First-principles data

- W (110), bare, MoCl5 adsorbed on a full inhibitor layer of isopropanol (bound by iPrOH → C3H7O* + ½ H2; 4.0 per nm²), surface cell area 1.48 nm²: r2SCAN+rVV10 (remark: the inhibitors move aside, over an unknown barrier) closest Cl···W contact, Cl of the molecule to W of the surface 2.43 angstrom, closest Mo···W contact, Mo of the molecule to W of the surface 2.60 angstrom, h(Mo) of the precursor above the uppermost heavy atom of the unperturbed layer -1.6 angstrom, net Bader charge on the adsorbed molecule -1.94 e